At the a learned potential level, non-crystalline Ga12Ge20Te20.4Se47.6 (at.%) shows a density of 4.628 g/cm3, an atomic number density ρ_0 of 32.21 atoms/nm³ and an average coordination number Z of 2.746. According to r²SCAN with HSE06's shift, amorphous Si50Ca27Al23 oxide (remark: a learned potential made the glass) has a computed optical band gap E_g from the Tauc plot of 6.45 eV and a n at 633 nm of 1.582.